{"compound": "W(110) with one threefold-site O atom per two top-layer W atoms (2×1 periodicity)", "system": "surface W atom (bonded to 2 O and 10 W, and to C of the adsorbate; 1.1 Å below the adsorbate-free surface's top heavy atom) beside the adsorbed product of the step AlMe3 → AlMe2* + Me*, coverage 0.88 per nm²", "method": "r2SCAN on r2SCAN+rVV10 geometries", "remark": "the product may have lower forms", "ground-state QTAIM charge of W [e]": 0.76, "QTAIM charge of W in the presence of the core hole, including the hole's charge [e]": 0.20}